Crystal; Space group; Case; Theory; Result
SrPbMgH6; P3m1; +2.4% shear, axes [0001] and [1-100]; r2SCAN meta-GGA; "median photon energy hν for optical transitions 4.795 eV; E(ε) − E(0) 0.477 meV per atom; shearing stress (τ) 0.524 GPa"
HgBrI; Cmc21; external pressure of 4 GPa; HSE06+BSE; median photon energy hν for optical transitions 5.054 eV
Fr2KScCl6; Fm-3m; -; r2SCAN meta-GGA; median photon energy hν for optical transitions 10.57 eV
K2Au2ZrTe4; C222; -; LAK; median photon energy hν for optical transitions 3.406 eV